When 6H-CaAlSi (P63/mmc) is calculated with DFT (r2SCAN), the reflectivity (450 nm) is 41 %, the reflectivity (550 nm) is 42 %, the reflectivity (633 nm) is 38 % and the reflectivity (650 nm) is 37 %.